CsAuI2Cl (I4/mmm): theory against experiment

### Lattice constant c
| source | value | notes |
|---|---|---|
| measured | 11.164 Å | tetragonal distorted perovskite, powder X-ray diffraction |
| DFT (PBEsol) | 11.17 Å | calculated |

### Lattice constant a
| source | value | notes |
|---|---|---|
| measured | 7.918 Å | tetragonal distorted perovskite, powder X-ray diffraction |
| DFT (PBEsol) | 8.112 Å | calculated |